formula; space group; system; functional; result
Ba4Al6O13; I-43m; -; DFT-r2SCAN; "shear modulus 32 GPa; Young's modulus 85 GPa"
CdGa2SnP4; I-4; temperature: 300, mass of: Sn, mass: 28.1; Boltzmann equation in PET-MAD, on a structure that the potential relaxed and DFT didn't, with Sn's mass set to 28.1; "mean lattice thermal conductivity at 300 K by the Boltzmann equation in a learned potential, with one element's mass changed 17.79 W/(m K); lattice thermal conductivity in its best direction at 300 K by the Boltzmann equation in a learned potential, with one element's mass changed 18.75 W/(m K); lattice thermal conductivity in its worst direction at 300 K by the Boltzmann equation in a learned potential, with one element's mass changed 15.86 W/(m K); ratio of the best direction's lattice thermal conductivity to the worst's at 300 K by the Boltzmann equation in a learned potential, with one element's mass changed 1.18; mean lattice thermal conductivity with one isotope of each element at 300 K by the Boltzmann equation in a learned potential, with one element's mass changed 18.65 W/(m K); mean width of the phonons, as a share of their frequency, at 300 K by the Boltzmann equation in a learned potential, with one element's mass changed 0.73 %"